Crystal	Symmetry	Method	Remark	Magnetic moment [μB/atom]
NiFeHfO5	Pna21	r2SCAN+U	-	0.00
Co1 Ni2 P2 S2 Zn2	R3m	r2SCAN+rVV10	the magnetic order is undecided	0.11
O4 Ru1 Si1	I4$_{1}$md	r2SCAN	-	0.00
Ca1 O3 Zn2	P3m1	r2SCAN	the magnetic order is undecided	0.01